Computed values

1. AgAu7 (space group Fm-3m): r²SCAN plasma frequency 8.95 eV, √⟨v_F²⟩ 14.2 ×10⁵ m/s, product of resistivity and mean free path 9.07 ×10⁻¹⁶ Ω m²